VBiF6 in R-3 was studied in AM05, where its mean density of states in a window of roughly ±0.2 eV centred on EF equals 0.946 states/eV per atom, its electron spin polarization in an energy window around EF equals 100 % and its maximum site-projected spin moment equals 1.507 Bohr magnetons.
PbMg2As2O8 in R-3 was studied in r²SCAN, where its enthalpy of formation equals -2.00 eV per atom.
PbHg4Se2Te3 in R3m was studied in GAM, where its enthalpy of formation equals -0.10 eV per atom.
Within AM05, SnHfPb2O6 in P4/mmm is found to have a volume of 13.8 Å3/atom.
ordered Ba0.5Sr0.5TlI3 in R3 (+1.5% uniaxial strain along [0001]) was studied in PBEsol, where its onset of the high-absorption region (α ≥ 10/μm) equals 3.611 eV, its 589 nm reflectivity equals 15.43 %, its optical constant n at 589 nm equals 2.294, its 589 nm extinction coefficient equals 0.000, its optical constant n at 193 nm equals 1.376 and its 193 nm extinction coefficient equals 1.415.
MgMn2C in R3m was studied in rev-vdW-DF2 (remark: doubtful: it includes the strain energy of another functional's geometry), where its enthalpy of formation equals 0.01 eV per atom.
Ga4CoSc5 in P4/mmm (-3% biaxial strain in the (001) plane, other dimensions held) was studied in SevenNet-0 (machine-learned potential), where its strain energy Es equals 18.91 meV/atom and its mean in-plane stress σ∥ (positive = tensile) equals -5.854 GPa.
Within PBEsol, CaZr2Pt3 in P4/mmm is found to have a volume of 19.6 Å3/atom.